With PBE+D3, we obtain for SnSSe (space group P2/m) (+1% uniaxial strain along [001]) an atomic volume of 25.1 Å³ per atom.
With PET-OMAD-S (machine-learned potential), we obtain for PbTi2SiO8 (space group P3m1) (at 1 GPa) an atomic volume of 24.0 Å³ per atom.
With LDA, we obtain for tellurium diiodide (TeI2) (space group P4_2/mnm, No. 136) an atomic volume of 43.5 Å³ per atom.
Calculations on Al3 In1 O6 (space group R3, No. 146) (biaxial ε∥ = -2%, (0001) plane) with GGA-PBEsol yield an atomic volume of 9.2 Å³ per atom.